Al_In + F near the interface of amorphous HfO<sub>2</sub> on amorphous In<sub>2</sub>O<sub>3</sub> (0.3 Å deep in a-In<sub>2</sub>O<sub>3</sub>, measured from interface 1) was studied in TASK (remark: one site in one model; shallow levels aren't counted; the passivant doesn't stay bonded at the defect; its depth differs with its charge), where its thermodynamically stable charge state with E<sub>F</sub> at the valence band maximum of amorphous In<sub>2</sub>O<sub>3</sub> equals 0.00 e and its equilibrium defect charge in the n-type limit, E<sub>F</sub> = E<sub>C</sub> of amorphous In<sub>2</sub>O<sub>3</sub> equals -1 e.